Task: estimate the PBE result for a (110)-oriented film of ScAg (thickness ≈ 12 Å, Cd substituted for the outermost Sc).
Answer: mean nearest-neighbor separation 2.917 angstrom, thickness d from the bottommost to the topmost atom 9.732 angstrom and distance from a substituent to the closest unsubstituted atom of the slab 2.969 angstrom

Task: estimate the LDA result for the (100) surface of MnP-type NiGe (7.9 Å thick film).
Answer: mean nearest-neighbor separation 2.322 angstrom, geometric slab thickness excluding atomic radii 7.070 angstrom and minimum atomic pair distance r_min 2.287 angstrom

Q: What does PBE give for the (010) surface of Nb2VSn (space group Ama2) (3.7 Å thick film)?
A: The mean nearest-neighbor separation is 2.561 angstrom, the geometric slab thickness excluding atomic radii is 3.786 angstrom and the minimum atomic pair distance r_min is 2.417 angstrom.

Q: What does PBE give for the (110) surface of CoCuAl2 (space group Cmme) (8.5 Å thick film)?
A: The mean nearest-neighbor separation is 2.452 angstrom, the geometric slab thickness excluding atomic radii is 6.706 angstrom and the minimum atomic pair distance r_min is 2.392 angstrom.

Task: estimate the PBEsol result for the (100) surface of WMo5 (space group P2/m) (5.4 Å thick film).
Answer: mean nearest-neighbor separation 2.512 angstrom, geometric slab thickness excluding atomic radii 3.966 angstrom and minimum atomic pair distance r_min 2.482 angstrom

Q: What does PBE+D3(BJ) give for an atomically thin sheet of Janus SnSSe (space group P3m1) (2-layer)?
A: The mean nearest-neighbor separation is 2.642 angstrom, the thickness d from the bottommost to the topmost atom is 9.002 angstrom and the mean interlayer spacing ⟨d⟩ is 5.922 angstrom.

Task: estimate the LDA result for the (010) surface of MgZn2S3 (space group Cc) (11.5 Å thick film).
Answer: mean nearest-neighbor separation 2.287 angstrom, geometric slab thickness excluding atomic radii 9.871 angstrom and minimum atomic pair distance r_min 2.218 angstrom

Task: estimate the PBE result for the (11-20) surface of RuIr (space group P-6m2) (8.2 Å thick film).
Answer: mean nearest-neighbor separation 2.591 angstrom, geometric slab thickness excluding atomic radii 6.587 angstrom and minimum atomic pair distance r_min 2.590 angstrom

Task: estimate the PBEsol result for the (100) surface of MnP-type NiSi (10.2 Å thick film).
Answer: mean nearest-neighbor separation 2.262 angstrom, geometric slab thickness excluding atomic radii 9.195 angstrom and minimum atomic pair distance r_min 2.225 angstrom

Q: What does PBE give for the (010) surface of ZrTi3O8 (space group Cmmm) (10.0 Å film)?
A: The mean nearest-neighbor separation is 1.924 angstrom, the geometric slab thickness excluding atomic radii is 9.087 angstrom and the minimum atomic pair distance r_min is 1.841 angstrom.

Q: What does PBEsol give for the (110) surface of Heusler FeCo2In (space group Fm-3m) (4.2 Å thick film)?
A: The mean nearest-neighbor separation is 2.416 angstrom, the geometric slab thickness excluding atomic radii is 2.974 angstrom and the minimum atomic pair distance r_min is 2.331 angstrom.

Q: What does PBE+D3(BJ) give for an atomically thin sheet of Ta2Nb2SSe7 (space group Cm) (1L)?
A: The mean nearest-neighbor separation is 2.551 angstrom, the thickness d from the bottommost to the topmost atom is 3.380 angstrom, the unit cell dimension a is 6.851 angstrom and the cell length b is 11.87 angstrom.

Q: What does PBE+D3(BJ) give for an atomically thin sheet of BiSbTe3 (space group P2_1/m) (2-layer)?
A: The mean nearest-neighbor separation is 3.024 angstrom, the thickness d from the bottommost to the topmost atom is 17.57 angstrom and the mean interlayer spacing ⟨d⟩ is 10.11 angstrom.

Q: What does PBE give for the (110) surface of NbMnN (space group I4_1md) (4.5 Å thick film)?
A: The mean nearest-neighbor separation is 1.890 angstrom, the geometric slab thickness excluding atomic radii is 3.016 angstrom and the minimum atomic pair distance r_min is 1.848 angstrom.

Q: What does PBE give for the (11-20) surface of PtCu2 (space group P-3m1) (5.4 Å thick film)?
A: The mean nearest-neighbor separation is 2.508 angstrom, the geometric slab thickness excluding atomic radii is 4.039 angstrom and the minimum atomic pair distance r_min is 2.463 angstrom.

Q: What does PBEsol give for the (0001) surface of Al2S3 (space group R-3c) (10.9 Å thick film)?
A: The mean nearest-neighbor separation is 2.348 angstrom, the geometric slab thickness excluding atomic radii is 8.320 angstrom and the minimum atomic pair distance r_min is 2.293 angstrom.

Task: estimate the PBEsol result for the (010) surface of VMo2GeSi5 (space group Cm) (4.5 Å thick film).
Answer: mean nearest-neighbor separation 2.492 angstrom, geometric slab thickness excluding atomic radii 3.464 angstrom and minimum atomic pair distance r_min 2.466 angstrom

Task: estimate the PBEsol result for the (100) surface of PdNi5 (space group C2/m) (15.1 Å thick film).
Answer: mean nearest-neighbor separation 2.419 angstrom, geometric slab thickness excluding atomic radii 13.56 angstrom and minimum atomic pair distance r_min 2.343 angstrom

Q: What does r2SCAN give for the (11-20) surface of In2GaAl2P5 (space group R3m) (8.0 Å film)?
A: The mean nearest-neighbor separation is 2.374 angstrom, the geometric slab thickness excluding atomic radii is 6.776 angstrom and the minimum atomic pair distance r_min is 2.318 angstrom.

Task: estimate the PBEsol result for the (110) surface of Mo5As4 (space group I4/m) (20.3 Å thick film).
Answer: mean nearest-neighbor separation 2.509 angstrom, geometric slab thickness excluding atomic radii 18.33 angstrom and minimum atomic pair distance r_min 2.453 angstrom

Q: What does r2SCAN give for the (11-20) surface of MgIn2HfO6 (space group P-3m1) (7.0 Å thick film)?
A: The mean nearest-neighbor separation is 2.032 angstrom, the geometric slab thickness excluding atomic radii is 5.581 angstrom and the minimum atomic pair distance r_min is 1.961 angstrom.

Task: estimate the PBE result for the (010) surface of Ru2PSb (space group Pmn2_1) (19.4 Å thick film).
Answer: mean nearest-neighbor separation 2.442 angstrom, geometric slab thickness excluding atomic radii 18.69 angstrom and minimum atomic pair distance r_min 2.311 angstrom

Task: estimate the PBE+D3(BJ) result for an atomically thin sheet of Ta2PdS6 (space group C2/m) (1L).
Answer: mean nearest-neighbor separation 2.409 angstrom, thickness d from the bottommost to the topmost atom 3.684 angstrom, unit cell dimension a 3.250 angstrom and cell length b 18.13 angstrom

Q: What does r2SCAN give for the (11-20) surface of In2Ga2AlP5 (space group R3m) (4.0 Å film)?
A: The mean nearest-neighbor separation is 2.345 angstrom, the geometric slab thickness excluding atomic radii is 2.738 angstrom and the minimum atomic pair distance r_min is 2.277 angstrom.

Task: estimate the PBE result for the (110) surface of RhPtPb4 (space group Cmme) (7.6 Å thick film).
Answer: mean nearest-neighbor separation 2.835 angstrom, geometric slab thickness excluding atomic radii 6.941 angstrom and minimum atomic pair distance r_min 2.716 angstrom

Task: estimate the PBE result for the (10-10) surface of Hf2CrN3 (space group P-3m1) (5.5 Å film).
Answer: mean nearest-neighbor separation 2.014 angstrom, geometric slab thickness excluding atomic radii 4.217 angstrom and minimum atomic pair distance r_min 1.843 angstrom

Q: What does PBE give for the (010) surface of Ge2STe (space group Cm) (10.1 Å thick film)?
A: The mean nearest-neighbor separation is 2.528 angstrom, the geometric slab thickness excluding atomic radii is 8.300 angstrom and the minimum atomic pair distance r_min is 2.264 angstrom.

Task: estimate the PBEsol result for the (110) surface of Cr3Te4 (space group C2/m) (11.2 Å thick film).
Answer: mean nearest-neighbor separation 2.651 angstrom, geometric slab thickness excluding atomic radii 10.09 angstrom and minimum atomic pair distance r_min 2.593 angstrom

Task: estimate the PBEsol result for the (11-20) surface of InGa2Al2Sb5 (space group R3m) (4.4 Å thick film).
Answer: mean nearest-neighbor separation 2.635 angstrom, geometric slab thickness excluding atomic radii 3.099 angstrom and minimum atomic pair distance r_min 2.604 angstrom

Task: estimate the PBEsol result for the (11-20) surface of MgHgZn2S4 (space group P3m1) (9.8 Å film).
Answer: mean nearest-neighbor separation 2.344 angstrom, geometric slab thickness excluding atomic radii 8.742 angstrom and minimum atomic pair distance r_min 2.231 angstrom

Task: estimate the r²SCAN+D3(BJ) result for an atomically thin sheet of Hf2Zr3S10 (space group C2/m) (1L).
Answer: mean nearest-neighbor separation 2.552 angstrom, thickness d from the bottommost to the topmost atom 2.903 angstrom, unit cell dimension a 3.664 angstrom and cell length b 31.70 angstrom

Task: estimate the PBEsol result for the (11-20) surface of PtSeTe (space group P3m1) (9.8 Å thick film).
Answer: mean nearest-neighbor separation 2.496 angstrom, geometric slab thickness excluding atomic radii 7.507 angstrom and minimum atomic pair distance r_min 2.429 angstrom